Calculated properties

1. Ru(0001), with a quarter layer of O in hcp hollows (2×2), surface Ru atom (bonded to O and 9 Ru, and to Br of the adsorbate; 1.1 Å below the adsorbate-free surface's top heavy atom; one of 3 alike) beside reacted HBr (split into Br (on Ru) and H (on Ru)), coverage 0.99 per nm²: PBEsol ΔSCF on r2SCAN+rVV10 geometries (remark: other products may be lower) core-level Ru 3d5/2 binding energy (from the Fermi level, calibrated to one measured line) 280.19 eV, core-level Ru 3d5/2 binding-energy shift (relative to the substrate's own line) 0.20 eV
2. bare RuAl (110) substrate, surface Ru atom (bonded to 6 Al and 4 Ru, and to Ti of the adsorbate; 0.2 Å below the adsorbate-free surface's top heavy atom) beside intact adsorbed TiCl4, 1.00 nm⁻² coverage: r2SCAN ΔSCF on r2SCAN+rVV10 geometries (remark: its lab check passed, but had no case like this; partly dissociated, with a bond stretched by over 18%; its calibration, in a metal, may not carry over; at best metastable, as a reacted form is lower) core-level Ru 3d5/2 binding energy (from the Fermi level, calibrated to one measured line) 279.12 eV